First-principles data

When Ag substituting for Si in β-Si3N4 (space group P6_3/m, hexagonal) (charge -2, spin 1/2, about Cs symmetry, nucleus: Ag with 4 N at 2.04 to 2.09 Å, part of the defect and with the most spin) is calculated with HSE06 (remark: transition-metal guests' couplings missed their lab check; the orbital term is left out, and may be large), the principal ¹⁰⁷Ag hyperfine coupling constant of smallest magnitude is 4.14 MHz, the intermediate-magnitude principal value of the ¹⁰⁷Ag hyperfine tensor is 83.3 MHz, the largest-magnitude principal value of the ¹⁰⁷Ag hyperfine tensor is 119 MHz and the core-polarization part of the isotropic ¹⁰⁷Ag hyperfine coupling is 15.3 MHz.